* La5P4As (Immm), (001) surface, 10.6 Å film: HISS+SOC calculated band-gap energy 0.00 eV